Computed values

According to LAK on r2SCAN geometries, an O atom (of a hydroxyl; neighbours Ga at 1.94 Å (which has 4 O), In at 2.20 Å (3 O), In at 2.32 Å (6 O); H at 1.019 Å; 1.02 Å from the defect) at interstitial H (charge -1; as a hydroxyl; nearest metals Ga at 2.5 Å, Ga at 2.5 Å, In at 2.6 Å, In at 2.7 Å and In at 2.8 Å) in a-In–Ga–Zn–O with cation ratio In:Ga:Zn = 4:1:1 (remark: such values missed their lab check; a learned potential made the glass; the structure isn't a minimum in HSE06; metals trap two of the electrons, and in HSE06 such forms are almost never as stable as charge +1; the sign means little, as η is near 1) has an oxygen-17 quadrupolar coupling C_Q of -4.16 MHz and a quadrupolar asymmetry parameter η_Q of 0.85. According to LAK on r2SCAN geometries, an O atom (bonded to 3 In and 1 Zn; to 3 In without the defect; 2.51 Å from the defect) at an O vacancy holding one H (charge -1; as H on metal; the missing O was bonded to 1 In, 1 Ga and 1 Zn; nearest metals Zn at 1.9 Å, Ga at 1.9 Å, In at 2.2 Å, Ga at 3.2 Å and In at 3.7 Å) in a-In–Ga–Zn–O with cation ratio In:Ga:Zn = 3:2:1 (remark: such values missed their lab check; a learned potential made the glass; metals trap two of the electrons, and in HSE06 such forms are almost never as stable as charge +1) has an oxygen-17 quadrupolar coupling C_Q of 2.81 MHz. At the HSE06 on r2SCAN geometries level, an O atom (bonded to 3 Ga; 3.85 Å from the defect) at interstitial H (charge -1; as a hydroxyl; nearest metals Ga at 2.4 Å, Zn at 2.6 Å, Zn at 2.7 Å, Zn at 2.8 Å and Zn at 2.8 Å) in amorphous Ga-Zn oxide (Ga:Zn = 1:5) (remark: such values missed their lab check; a learned potential made the glass; metals trap two of the electrons, and in HSE06 such forms are almost never as stable as charge +1; includes a lasting rearrangement of the glass) shows an oxygen-17 quadrupolar coupling C_Q of 6.25 MHz. According to r2SCAN, an O atom (bonded to 3 In; 3.19 Å from the defect) at an O vacancy (charge 0; the missing O was bonded to 4 In; nearest metals In at 1.8 Å, In at 1.9 Å, In at 1.9 Å, In at 3.6 Å and In at 3.7 Å) in a-In–Ga–Zn–O with cation ratio In:Ga:Zn = 5:1:3 (remark: such values missed their lab check; a learned potential made the glass) has an oxygen-17 quadrupolar coupling C_Q of 5.18 MHz and a quadrupolar asymmetry parameter η_Q of 0.39. According to r2SCAN, an O atom (bonded to 2 In, 1 Ga and 1 Zn; 2.66 Å from the defect) at an O vacancy (charge +2; the missing O was bonded to 1 In and 2 Ga; nearest metals In at 2.4 Å, Ga at 2.4 Å, Zn at 2.7 Å, Zn at 2.8 Å and Zn at 3.0 Å) in amorphous In-Ga-Zn oxide (In:Ga:Zn = 1:2:1) (remark: such values missed their lab check; a learned potential made the glass) has an oxygen-17 quadrupolar coupling C_Q of 2.60 MHz and a quadrupolar asymmetry parameter η_Q of 0.63. According to r2SCAN, an O atom (bonded to 3 In and 1 Zn; 3.45 Å from the defect) at interstitial H (charge +1; as a hydroxyl; nearest metals In at 2.7 Å, In at 2.8 Å, Zn at 2.8 Å, Zn at 2.8 Å and Ga at 3.1 Å) in a-In–Ga–Zn–O with cation ratio In:Ga:Zn = 2:1:3 (remark: such values missed their lab check; a learned potential made the glass; includes a lasting rearrangement of the glass) has an oxygen-17 quadrupolar coupling C_Q of -0.35 MHz and a quadrupolar asymmetry parameter η_Q of 0.86. At the HSE06 on r2SCAN geometries level, an O atom (bonded to 2 In and 2 Zn; 2.47 Å from the defect) at interstitial H (charge -1; as H on metal; nearest metals Zn at 1.6 Å, In at 1.9 Å, Zn at 2.1 Å, Zn at 2.6 Å and Zn at 3.2 Å) in a-InZnO (In:Zn = 1:2) (remark: such values missed their lab check; a learned potential made the glass; usually not the lowest form at this charge; the sign means little, as η is near 1) shows an oxygen-17 quadrupolar coupling C_Q of -1.39 MHz. At the r2SCAN level, an O atom (bonded to 3 In; 3.99 Å from the defect) at interstitial H (charge -1; as H on metal; nearest metals Zn at 1.7 Å, In at 1.9 Å, In at 2.3 Å, In at 3.1 Å and In at 3.4 Å) in a-InZnO (In:Zn = 5:1) (remark: such values missed their lab check; a learned potential made the glass; usually not the lowest form at this charge) shows an oxygen-17 quadrupolar coupling C_Q of 2.32 MHz and a quadrupolar asymmetry parameter η_Q of 0.75. At the r2SCAN level, an O atom (bonded to 3 In and 1 Zn; 3.51 Å from the defect) at an O vacancy holding two H (charge 0; as two H on metals; the missing O was bonded to 4 In; nearest metals In at 1.9 Å, In at 2.1 Å, In at 2.4 Å, In at 2.6 Å and In at 3.4 Å) in a-InZnO (In:Zn = 2:1) (remark: such values missed their lab check; a learned potential made the glass) shows an oxygen-17 quadrupolar coupling C_Q of -2.39 MHz and a quadrupolar asymmetry parameter η_Q of 0.73. At the r2SCAN level, an O atom (bonded to 3 Ga; 2.76 Å from the defect) at interstitial H (charge -1; as H on metal; nearest metals Ga at 1.5 Å, Ga at 2.5 Å, Ga at 2.8 Å, Ga at 3.2 Å and Ga at 3.4 Å) in Ga2O3 with an amorphous structure (remark: such values missed their lab check; a learned potential made the glass; usually not the lowest form at this charge) shows an oxygen-17 quadrupolar coupling C_Q of 6.82 MHz and a quadrupolar asymmetry parameter η_Q of 0.45. According to LAK on r2SCAN geometries, an O atom (bonded to 1 In and 3 Zn; 3.10 Å from the defect) at an O vacancy (charge +2; the missing O was bonded to 4 Zn; nearest metals Zn at 1.9 Å, Zn at 2.0 Å, Zn at 2.1 Å, Zn at 2.9 Å and Zn at 3.3 Å) in a-InZnO (In:Zn = 1:5) (remark: such values missed their lab check; a learned potential made the glass) has an oxygen-17 quadrupolar coupling C_Q of 1.04 MHz. According to LAK on r2SCAN geometries, an O atom (bonded to 3 In and 1 Zn; 2.79 Å from the defect) at an O vacancy (charge 0; the missing O was bonded to 4 In; nearest metals In at 2.0 Å, In at 2.1 Å, In at 2.2 Å, In at 2.6 Å and Ga at 3.5 Å) in a-In–Ga–Zn–O with cation ratio In:Ga:Zn = 3:1:2 (remark: such values missed their lab check; a learned potential made the glass; includes a lasting rearrangement of the glass) has an oxygen-17 quadrupolar coupling C_Q of 2.98 MHz. According to HSE06 on r2SCAN geometries, an O atom (bonded to 2 In and 2 Ga; 3.57 Å from the defect) at an O vacancy holding one H (charge +1; as H on metal; the missing O was bonded to 2 In and 2 Ga; nearest metals Ga at 2.0 Å, In at 2.0 Å, In at 2.2 Å, Ga at 2.5 Å and Ga at 3.7 Å) in amorphous In-Ga oxide (In:Ga = 2:1) (remark: such values missed their lab check; a learned potential made the glass; the sign means little, as η is near 1) has an oxygen-17 quadrupolar coupling C_Q of 3.98 MHz. According to LAK on r2SCAN geometries, an O atom (bonded to 1 Ga and 3 Zn; 2.43 Å from the defect) at an O vacancy with one H 4.2 Å away (charge -1; as H on metal; the missing O was bonded to 1 In and 3 Zn; the metals nearest to the vacant site are Ga at 1.5 Å, In at 1.8 Å, Zn at 2.5 Å, Zn at 2.6 Å and Zn at 3.3 Å) in a-In–Ga–Zn–O with cation ratio In:Ga:Zn = 1:1:4 (remark: such values missed their lab check; a learned potential made the glass; metals trap two of the electrons, and in HSE06 such forms are almost never as stable as charge +1) has an oxygen-17 quadrupolar coupling C_Q of 1.13 MHz. According to r2SCAN, an O atom (bonded to 3 Ga; 3.73 Å from the defect) at an O vacancy (charge +2; the missing O was bonded to 4 Ga; nearest metals Ga at 2.2 Å, Ga at 2.3 Å, Ga at 3.1 Å, Ga at 3.1 Å and Ga at 3.1 Å) in a-InGaO (In:Ga = 1:5) (remark: such values missed their lab check; a learned potential made the glass; includes a lasting rearrangement of the glass) has an oxygen-17 quadrupolar coupling C_Q of 4.78 MHz and a quadrupolar asymmetry parameter η_Q of 0.41. At the LAK on r2SCAN geometries level, an O atom (bonded to 2 In and 2 Zn; to 1 In and 3 Zn without the defect; 2.64 Å from the defect) at an O vacancy holding two H (charge +2; as one H on metal and a hydroxyl; the missing O was bonded to 1 In and 2 Zn; nearest metals Zn at 1.9 Å, Zn at 2.0 Å, In at 2.2 Å, Zn at 2.7 Å and Zn at 3.1 Å) in amorphous In-Ga-Zn oxide (In:Ga:Zn = 5:1:6) (remark: such values missed their lab check; a learned potential made the glass) shows an oxygen-17 quadrupolar coupling C_Q of -1.48 MHz. At the HSE06 on r2SCAN geometries level, an O atom (bonded to 1 In and 2 Ga at 1.83 to 2.16 Å) in amorphous In-Ga-Zn oxide (In:Ga:Zn = 2:3:1) (defect-free, quenched sample 3) (remark: such values missed their lab check; a learned potential made the glass) shows an oxygen-17 quadrupolar coupling C_Q of 4.97 MHz. At the LAK on r2SCAN geometries level, an O atom (bonded to 1 In and 2 Ga; to 2 In and 2 Ga without the defect; 3.16 Å from the defect) at an O vacancy (charge +2; the missing O was bonded to 1 In, 1 Ga and 1 Zn; nearest metals Ga at 1.9 Å, Zn at 2.0 Å, In at 2.6 Å, Ga at 3.3 Å and Ga at 3.3 Å) in amorphous In-Ga-Zn oxide (In:Ga:Zn = 2:1:2) (remark: such values missed their lab check; a learned potential made the glass; includes a lasting rearrangement of the glass) shows an oxygen-17 quadrupolar coupling C_Q of 4.94 MHz. According to LAK on r2SCAN geometries, an O atom (bonded to 4 Zn; 3.39 Å from the defect) at an O vacancy holding one H (charge -1; as H on metal; the missing O was bonded to 2 In and 2 Zn; nearest metals Zn at 2.1 Å, In at 2.2 Å, In at 2.3 Å, Zn at 2.8 Å and Zn at 3.0 Å) in a-InZnO (In:Zn = 1:3) (remark: such values missed their lab check; a learned potential made the glass; it may ionize in a larger cell; metals trap two of the electrons, and in HSE06 such forms are almost never as stable as charge +1) has an oxygen-17 quadrupolar coupling C_Q of 2.43 MHz. At the HSE06 on r2SCAN geometries level, an O atom (bonded to 1 Ga and 2 Zn at 1.85 to 1.96 Å) in amorphous In-Ga-Zn oxide (In:Ga:Zn = 1:3:6) (defect-free, quenched sample 5) (remark: such values missed their lab check; a learned potential made the glass) shows an oxygen-17 quadrupolar coupling C_Q of 4.92 MHz. According to LAK on r2SCAN geometries, an O atom (bonded to 1 Ga and 3 Zn; 3.01 Å from the defect) at an O vacancy with one H 2.1 Å away (charge -1; as H on metal; the missing O was bonded to 1 In, 1 Ga and 1 Zn; the metals nearest to the vacant site are Zn at 1.5 Å, Ga at 1.6 Å, In at 2.4 Å, Ga at 3.1 Å and Zn at 3.3 Å) in a-In–Ga–Zn–O with cation ratio In:Ga:Zn = 1:3:2 (remark: such values missed their lab check; a learned potential made the glass; the structure isn't a minimum in HSE06; metals trap two of the electrons, and in HSE06 such forms are almost never as stable as charge +1) has an oxygen-17 quadrupolar coupling C_Q of -3.35 MHz. According to LAK on r2SCAN geometries, an O atom (bonded to 1 Ga and 3 Zn; 3.73 Å from the defect) at interstitial H (charge -1; as a hydroxyl; nearest metals Zn at 2.2 Å, Zn at 2.5 Å, Ga at 2.7 Å, Ga at 2.8 Å and Ga at 3.0 Å) in a-GaZnO (Ga:Zn = 1:1) (remark: such values missed their lab check; a learned potential made the glass; metals trap two of the electrons; the sign means little, as η is near 1) has an oxygen-17 quadrupolar coupling C_Q of 1.98 MHz. At the r2SCAN level, an O atom (bonded to 4 In at 2.17 to 2.25 Å) in amorphous In-Ga oxide (In:Ga = 3:1) (defect-free, quenched sample 7) (remark: such values missed their lab check; a learned potential made the glass; the sign means little, as η is near 1) shows an oxygen-17 quadrupolar coupling C_Q of 1.45 MHz and a quadrupolar asymmetry parameter η_Q of 0.90. At the LAK on r2SCAN geometries level, an O atom (bonded to 1 In, 1 Ga and 1 Zn; 3.38 Å from the defect) at an O vacancy with one H 2.6 Å away (charge -1; as H on metal; the missing O was bonded to 1 In and 2 Ga; the metals nearest to the vacant site are Ga at 1.4 Å, In at 1.9 Å, Ga at 2.1 Å, Zn at 3.1 Å and Ga at 3.4 Å) in a-In–Ga–Zn–O with cation ratio In:Ga:Zn = 1:4:1 (remark: such values missed their lab check; a learned potential made the glass; metals trap two of the electrons, and in HSE06 such forms are almost never as stable as charge +1; the sign means little, as η is near 1) shows an oxygen-17 quadrupolar coupling C_Q of 4.92 MHz. According to HSE06 on r2SCAN geometries, an O atom (bonded to 1 Ga and 3 Zn; 3.15 Å from the defect) at interstitial H (charge -1; as H on metal; nearest metals Zn at 1.6 Å, Zn at 2.0 Å, Zn at 2.4 Å, Ga at 2.5 Å and Ga at 2.9 Å) in a-GaZnO (Ga:Zn = 1:2) (remark: such values missed their lab check; a learned potential made the glass; usually not the lowest form at this charge; includes a lasting rearrangement of the glass) has an oxygen-17 quadrupolar coupling C_Q of 2.60 MHz. At the r2SCAN level, an O atom (bonded to 1 In, 2 Ga and 1 Zn; 3.27 Å from the defect) at an O vacancy holding one H (charge -1; as H on metal; the missing O was bonded to 1 In, 1 Ga and 2 Zn; nearest metals Zn at 1.3 Å, Ga at 1.9 Å, Zn at 1.9 Å, In at 2.6 Å and Ga at 3.2 Å) in a-InGaZnO4 (cooling rate 3 K/ps) (remark: such values missed their lab check; a learned potential made the glass; it may ionize in a larger cell; metals trap two of the electrons, and in HSE06 such forms are almost never as stable as charge +1) shows an oxygen-17 quadrupolar coupling C_Q of -1.75 MHz and a quadrupolar asymmetry parameter η_Q of 0.83. At the HSE06 on r2SCAN geometries level, an O atom (bonded to 1 Ga and 3 Zn; to 1 Ga and 2 Zn without the defect; 2.44 Å from the defect) at an O vacancy with one H 2.4 Å away (charge -1; as H on metal; the missing O was bonded to 1 In, 1 Ga and 2 Zn; the metals nearest to the vacant site are Zn at 1.5 Å, Zn at 1.6 Å, In at 2.0 Å, Ga at 3.0 Å and Ga at 3.6 Å) in a-In–Ga–Zn–O with cation ratio In:Ga:Zn = 1:1:2 (remark: such values missed their lab check; a learned potential made the glass; it may ionize in a larger cell; metals trap two of the electrons, and in HSE06 such forms are almost never as stable as charge +1; includes a lasting rearrangement of the glass) shows an oxygen-17 quadrupolar coupling C_Q of 2.79 MHz. At the HSE06 on r2SCAN geometries level, an O atom (bonded to 2 Ga and 1 Zn; 2.95 Å from the defect) at an O vacancy holding one H (charge +1; as H on metal; the missing O was bonded to 2 Ga and 2 Zn; nearest metals Zn at 1.9 Å, Ga at 1.9 Å, Zn at 2.4 Å, Ga at 2.4 Å and Zn at 3.4 Å) in amorphous Ga-Zn oxide (Ga:Zn = 2:1) (remark: such values missed their lab check; a learned potential made the glass) shows an oxygen-17 quadrupolar coupling C_Q of -5.37 MHz. At the HSE06 on r2SCAN geometries level, an O atom (bonded to 4 In; 3.95 Å from the defect) at an O vacancy holding one H (charge +1; as H on metal; the missing O was bonded to 1 In, 1 Ga and 1 Zn; nearest metals Ga at 1.8 Å, Zn at 2.0 Å, In at 2.2 Å, In at 3.3 Å and In at 3.7 Å) in a-In–Ga–Zn–O with cation ratio In:Ga:Zn = 10:1:1 (remark: such values missed their lab check; a learned potential made the glass; the structure isn't a minimum in HSE06) shows an oxygen-17 quadrupolar coupling C_Q of -3.67 MHz. At the r2SCAN level, an O atom (bonded to 3 In and 1 Ga at 1.88 to 2.56 Å) in a-InGaO (In:Ga = 1:1) (pristine structure from quench run 7) (remark: such values missed their lab check; a learned potential made the glass) shows an oxygen-17 quadrupolar coupling C_Q of 3.71 MHz and a quadrupolar asymmetry parameter η_Q of 0.29. At the LAK on r2SCAN geometries level, an O atom (bonded to 3 Ga; 3.75 Å from the defect) at an O vacancy holding two H (charge 0; as two H on metals; the missing O was bonded to 3 Ga; nearest metals Ga at 1.7 Å, Ga at 1.9 Å, Ga at 2.0 Å, Ga at 3.2 Å and Zn at 3.2 Å) in amorphous Ga-Zn oxide (Ga:Zn = 5:1) (remark: such values missed their lab check; a learned potential made the glass; includes a lasting rearrangement of the glass) shows an oxygen-17 quadrupolar coupling C_Q of 4.64 MHz. At the r2SCAN level, an O atom (bonded to 1 In and 2 Ga; 3.89 Å from the defect) at interstitial H (charge -1; as a hydroxyl; nearest metals Ga at 2.5 Å, Ga at 2.6 Å, In at 2.8 Å, In at 3.0 Å and In at 3.1 Å) in a-InGaO (In:Ga = 1:2) (remark: such values missed their lab check; a learned potential made the glass; metals trap two of the electrons, and in HSE06 such forms are almost never as stable as charge +1; includes a lasting rearrangement of the glass) shows an oxygen-17 quadrupolar coupling C_Q of 4.45 MHz and a quadrupolar asymmetry parameter η_Q of 0.33.